DFT results

Q: What does HSEsol give for the (10-10) surface of Fe3Al2Ge in P63/mmc (4.2 Å film)?
A: The density of states within about 0.2 eV of the Fermi level is 0.155 states/eV per atom, the spin polarisation near the Fermi level is 36.06 % and the largest spin moment on one atom is 2.921 μB.